Q: What does DD-PBE0 on HSE06 geometries give for interstitial C in C (space group Fd-3m) (charge -1, spin 1/2, about C2v symmetry, nucleus: C with 4 C at 1.41 to 1.58 Å, 1.41 Å from the atom with the most spin, mean of 2 alike)?
A: The ¹³C isotropic hyperfine parameter a_iso is -22.9 MHz, the axial component b of the carbon-13 hyperfine tensor (A∥ = a + 2b) is -1.28 MHz and the integrated spin magnetization in the atom's Voronoi volume is 0.000 electrons.

Task: estimate the DD-PBE0 on HSE06 geometries result for Cl on C's site next to a vacancy of Si in 4H-SiC (space group P63mc) (4H polytype, charge +1, spin 1, on the hexagonal site of Si and the quasi-cubic site of C, about Cs symmetry, nucleus: C with 4 Si at 1.88 to 1.89 Å, 2.96 Å from the atom with the most spin, mean of 2 alike).
Answer: ¹³C isotropic hyperfine parameter a_iso 6.83 MHz, axial component b of the carbon-13 hyperfine tensor (A∥ = a + 2b) 1.69 MHz and integrated spin magnetization in the atom's Voronoi volume 0.031 electrons